First-principles data

We ran r²SCAN on Sn₂Ag₆Ca (No. 123) and found that its volume is 21 Å³ per atom. When C₂₁H₂₈N₂O₆ (No. 1) is calculated with r²SCAN+rVV10, the volume is 8 Å³ per atom.